DFT results

- In$_2$AlNAs$_2$ [Imm2], neutral Al vacancy (V$_\text{Al}$), supercell of 30 atoms: DFT (PBEsol) DOS near E$_F$ (about ±0.4 eV) 0.326 states/eV per atom
- CuBiOTe [P4/nmm], neutral Bi vacancy (V$_\text{Bi}$), supercell of 32 atoms: DFT (PBE) DOS near E$_F$ (about ±0.4 eV) 0.258 states/eV per atom
- KSb2 [Fd-3m]: DFT-LDA (remark: doubtful: the k-mesh, or the interpolation on it, may be too coarse) DOS near E$_F$ (about ±0.4 eV) 0.270 states/eV per atom
- L12 Ni$_3$Fe, neutral H in an interstitial position (H$_\text{i}$), supercell of 32 atoms: WC DOS near E$_F$ (about ±0.4 eV) 0.854 states/eV per atom, spin polarization ratio near the Fermi energy -58.93 %, maximum site-projected spin moment 2.942 Bohr magnetons
- ordered Ta$_{0.4}$Nb$_{0.6}$N [P$\bar{6}$m2]: DFT (PBEsol) DOS near E$_F$ (about ±0.4 eV) 0.102 states/eV per atom
- TiHf$_2$NbO$_8$ [Pmmm], neutral antisite Ti on the Hf sublattice (Ti$_\text{Hf}$) (site 1 of 2), supercell of 36 atoms: r2SCAN meta-GGA DOS near E$_F$ (about ±0.4 eV) 0.210 states/eV per atom
- CdAl$_7$ [P2/m]: DFT (PBE) DOS near E$_F$ (about ±0.4 eV) 0.412 states/eV per atom, Voigt–Reuss–Hill shear modulus 17.55 GPa, modulus of elasticity (Hill average) 48.52 GPa
- ordered Zr$_{0.25}$Ti$_{0.75}$Li [I4mm]: PW91 DOS near E$_F$ (about ±0.4 eV) 0.789 states/eV per atom, Voigt–Reuss–Hill shear modulus 17.39 GPa, modulus of elasticity (Hill average) 44.73 GPa, max. Γ phonon freq. (computed cell) 377.5 1/cm, mixing enthalpy with respect to P4/nmm ZrLi and P4/nmm TiLi 14.48 meV per atom, Poisson's ratio (Hill) 0.286